formula, symmetry, functional, result
monoclinic NpSn₂F₈, "C2/m, #12", r²SCAN+rVV10, per-atom electron population of the occupied Np(6d) states 1.1; mean energy of the filled neptunium 6d states measured from the valence band edge -5.53 eV; per-atom electron population of the occupied Np(5f) states 3.7; mean energy of the filled neptunium 5f states measured from the valence band edge -0.91 eV; per-atom electron population of the occupied Sn(5s) states 1.8; mean energy of the filled tin 5s states measured from the valence band edge -3.56 eV
Sc8CTe3S3, R-3m, r2SCAN, per-atom electron population of the occupied Sc(3d) states 2.0; occupied Sc 3d band centre relative to E_F -2.69 eV; per-atom electron population of the occupied C(2p) states 3.5; occupied C 2p band centre relative to E_F -2.97 eV; per-atom electron population of the occupied Te(5s) states 1.7; occupied Te 5s band centre relative to E_F -12.40 eV
tetragonal Mg₂Ge (dimagnesium germanide), "P4/nmm, #129", r2SCAN, per-atom electron population of the occupied Ge(4s) states 1.7; occupied Ge 4s band centre relative to E_F -8.46 eV; per-atom electron population of the occupied Ge(4p) states 4.4; occupied Ge 4p band centre relative to E_F -2.41 eV
monoclinic C₁₄H₁₄Cl₂N₄Pb, "P2/c, #13", r²SCAN+rVV10, per-atom electron population of the occupied Pb(6s) states 2.0; mean energy of the filled lead 6s states measured from the valence band edge -5.64 eV; per-atom electron population of the occupied Pb(6p) states 1.0; mean energy of the filled lead 6p states measured from the valence band edge -2.53 eV; per-atom electron population of the occupied C(2p) states 2.8; mean energy of the filled carbon 2p states measured from the valence band edge -5.15 eV